Task: estimate the LDA result for orthorhombic Cd2 Mg1 S1 Se2 (space group Imm2) (biaxial ε∥ = -3.6%, (001) plane).
Answer: cell volume per atom 25.2 Å3/atom